First-principles data

DFT (r2SCAN) gives a Pd dopant on a Cu site in 3R-copper indium oxide (1 in 7) a net spin moment of the cell of 1 μB and a largest spin moment on one atom of 0.538 μB. DFT (LDA) gives Zn substituting for Ta in double perovskite Sr2AlTaO6 [Fm-3m] (1 in 4) (remark: doubtful: the moment doesn't fit the electron count, so bands are partly filled on this k-mesh) a net spin moment of the cell of 2.358 μB and a largest spin moment on one atom of 0.137 μB. DFT (PBEsol) gives a Ba dopant on a La site in LaPbO2Cl [No. 11] (1 in 6) (remark: doubtful: the moment doesn't fit the electron count, so bands are partly filled on this k-mesh) a net spin moment of the cell of 0.896 μB and a largest spin moment on one atom of 0.176 μB. DFT (PBEsol) predicts that a F dopant on an O site in NiPtO3 [No. 148] (1 in 24) (remark: not the ground state; doubtful) has a net spin moment of the cell of 15 μB. r²SCAN+rVV10 predicts that Co substituting for Ag in LaAgCdP2 [P3m1] (1 in 9) has a net spin moment of the cell of 2 μB and a largest spin moment on one atom of 1.878 μB. WC gives a neutral Li-on-Nb antisite in Li5NbO5 [C2/c] (44-atom cell) a net spin moment of the cell of 4 μB and a largest spin moment on one atom of 0.503 μB. DFT (r2SCAN) gives a Sn dopant on an As site in BaMg2As2O8 [No. 148] (1 in 8) a net spin moment of the cell of 1 μB and a largest spin moment on one atom of 0.607 μB. TM predicts that a neutral Al antisite on the Ni site in Ni3Al (trinickel aluminide) [No. 194] (24-atom cell) (remark: doubtful) has a net spin moment of the cell of 0.002 μB. DFT (LDA) gives a neutral Si monovacancy (6-fold site) in HfGe3Si2N8 [No. 160] (28-atom cell) a net spin moment of the cell of 0.024 μB and a largest spin moment on one atom of 0.030 μB. rev-vdW-DF2 gives an As dopant on a Te site in In2TeSe [No. 187] (25% As) (remark: doubtful) a net spin moment of the cell of 0.099 μB and a largest spin moment on one atom of 0.042 μB. DFT (r2SCAN) gives a neutral N monovacancy (next to 2 Li, 2 Nb and 2 Sc) in LiSc2NbN4 [No. 42] (32-atom cell) a net spin moment of the cell of 1.023 μB and a largest spin moment on one atom of 0.038 μB. DFT (PBEsol) predicts that Ga substituting for Zn (site 3 of 3) in CdZn5Te6 [R3] (1 in 20) (remark: doubtful) has a net spin moment of the cell of 0.247 μB and a largest spin moment on one atom of 0.052 μB. TPSS gives a neutral Te-on-Cd antisite (site 2 of 4) in Cd4Hg2S3Te3 [P1] (24-atom cell) a net spin moment of the cell of 0.000 μB and a largest spin moment on one atom of 0.000 μB. DFT (LDA) gives a Na dopant on a Sr site in SrY2O4 (strontium yttrate) [No. 141] (1 in 4) (remark: doubtful: the moment doesn't fit the electron count, so bands are partly filled on this k-mesh) a net spin moment of the cell of 0.849 μB and a largest spin moment on one atom of 0.055 μB. PBEsol+D3 predicts that Lu substituting for Sr in SrZnF4 [C2/c] (1 in 4) (remark: doubtful) has a net spin moment of the cell of 0.117 μB and a largest spin moment on one atom of 0.052 μB. DFT (r2SCAN) gives a Fe dopant on a Ni site (site 2 of 3) in Sr2Ni4Ga3Sn [No. 21] (1 in 12) (remark: doubtful) a net spin moment of the cell of 2.275 μB.